Simulation summary

According to SevenNet-0 (machine-learned potential), C2GaSZr4 (space group P-6m2) (remark: without LO-TO splitting) has a top optical phonon of 449 cm-1.
At the GGA-PBEsol level, F5Na2OP (space group Imm2) (remark: doubtful) shows a lattice constant a of 6.044 Å and a lattice constant c of 6.128 Å.
At the BLYP level, IrAuIn2 (space group Pmmm) (remark: doubtful: it includes the strain energy of another functional's geometry) shows an energy of formation of 0.13 eV/atom.
At the LDA level, BZr (space group Cmcm) shows an energy of formation of -0.73 eV/atom.
At the PET-OMAD-S (machine-learned potential) level, InCuSb2 (space group Cmmm) shows an energy of formation of 0.08 eV/atom.
According to rSCAN, CsIrSe2 (space group R3m) (remark: doubtful: it includes the strain energy of another functional's geometry) has an energy of formation of -0.70 eV/atom.
According to WC, AuIn2Pt (space group P-3m1) has a density of states within about 0.2 eV of the Fermi level of 0.383 states/eV per atom and a mean Fermi velocity of 9.637 10⁵ m/s.
According to PET-OMAD-S (machine-learned potential), B4Cr (space group Immm) (+1.6% (001) biaxial strain) (remark: without LO-TO splitting) has a top optical phonon of 921 cm-1.
According to PBEsol+SOC, La2NiP2 (space group I4/mmm) has a density of states within about 0.2 eV of the Fermi level of 0.294 states/eV per atom.
According to GGA-PBEsol, Hf2MoP5Ta2 (space group P-6m2) (in the Ta2Nb2MoP5 lattice) has a phonon-limited resistivity at 300 K of 75.5 μΩ cm.
According to r2SCAN+D3(BJ)-ATM, AuO2Y (space group R-3m) has a lowest optical phonon at the zone centre (negative if imaginary) of 96.07 cm⁻¹, a mean electronic relative permittivity of 5.149, a long-wavelength refractive index (mean over directions) of 2.269 and a birefringence (extraordinary less ordinary index) of -0.115.
At the GGA-PBEsol level, CuAgCdGeS3Se (space group P1) shows a bulk modulus of 69 GPa.
At the r²SCAN level, Hf3O8Pb (space group Immm) (-3% biaxial strain in (001), no Poisson relaxation) (remark: without LO-TO splitting) shows a top optical phonon of 848 cm-1.
According to GGA-PBEsol, Fe2GaZr (space group Fm-3m) (in the TiFe2Ga lattice) (remark: without LO-TO splitting) has a top optical phonon of 297 cm-1.
At the r²SCAN level, AlCaHSn (space group P3m1) shows a mean electron mass of 0.29 m_e.
At the PET-OMAD-S+D3(BJ) (machine-learned potential) level, Mg6S8Zr (space group Fm-3m) (remark: without LO-TO splitting) shows a top optical phonon of 370 cm-1.
According to r²SCAN, AlAs (space group P42/mnm) has a lowest optical phonon at the zone centre (negative if imaginary) of 22.67 cm⁻¹, a mean lattice thermal conductivity at 300 K of 34.17 W/(m K), a lattice thermal conductivity across the c axis at 300 K of 29.04 W/(m K), a lattice thermal conductivity along the c axis at 300 K of 44.42 W/(m K) and a mean lattice thermal conductivity at 300 K with a single isotope of each element of 34.17 W/(m K). Measurements on AlAs (zincblende, F-43m) find a thermal conductivity of 91 W/(m K) (298 K) and a thermal conductivity of 0.8 W/(cm K).
According to GGA-PBEsol, CuInNi (space group Imma) (remark: without LO-TO splitting) has a top optical phonon of 298 cm-1.
According to HSE06+D3(BJ), HfZrS3Te (space group P3m1) (+1.5% biaxial strain in the (0001) plane) has a volume of 23.5 Å³/atom.
According to PET-MAD-S 1.6 (machine-learned potential), In3Al2P4Sb (space group R3m) (remark: without LO-TO splitting) has a top optical phonon of 442 cm-1.
According to PET-OMat-S (machine-learned potential), SrRuO3 (space group I4/mcm) (+1% biaxial strain in the (110) plane) has a lowest optical phonon at the zone centre (negative if imaginary) of -81.40 cm⁻¹.
At the SCAN+rVV10 level, Cs4Na4PoTe3 (space group I4mm) shows a mean electron mass of 0.23 m_e.
At the GGA-PBEsol level, Cl2Rb (space group C2/m) shows a mean distance from the Rb site to its 9 nearest neighbours of 3.561 Å.
At the vdW-DF2 level, NiPPd (space group P-62m) shows a density of states within about 0.2 eV of the Fermi level of 0.719 states/eV per atom.
According to GGA-PBEsol, AlBN2 (space group R3m) has a volume of 8.2 Å³/atom.
According to LDA+U, CrGa2Te4 (space group P-3m1) has a density of states within about 0.2 eV of the Fermi level of 0.317 states/eV per atom, a spin polarisation near the Fermi level of 57.56 % and a largest spin moment on one atom of 3.775 μB.
At the r²SCAN level, Y2ScZn3 (space group P4/mmm) shows an energy of formation of -0.40 eV/atom.
According to r²SCAN, PRhS (space group P213) (in the RhPSe lattice) has a mean distance to the nearest neighbour of 2.257 Å and a mean distance from the S site to its 4 nearest neighbours of 2.420 Å.
According to r²SCAN, AsGaHf (space group P4/nmm) has a density of states within about 0.2 eV of the Fermi level of 0.558 states/eV per atom, a Drude plasma energy (mean over directions) of 5.872 eV, a Drude plasma energy (in the basal plane) of 6.052 eV, a Drude plasma energy (along c) of 5.495 eV, a resistivity times mean free path, ρλ (mean over directions) of 10.17 10⁻¹⁶ Ω m² and a resistivity times mean free path, ρλ (in the basal plane) of 9.794 10⁻¹⁶ Ω m².
According to GGA-PBEsol, ordered PbGe0.5Sn0.5 (space group P3m1) (remark: without LO-TO splitting) has a top optical phonon of 173 cm-1.
At the r²SCAN level, chalcopyrite BCuSe2 (space group I-42d) (-1.5% (100) biaxial strain) (remark: without LO-TO splitting) shows a top optical phonon of 592 cm-1.
According to r²SCAN, Mn2O6Zr (space group P-31m) (in the TiMn2O6 lattice) has a mean distance to the nearest neighbour of 1.866 Å and a mean distance from the Zr site to its 6 nearest neighbours of 2.049 Å.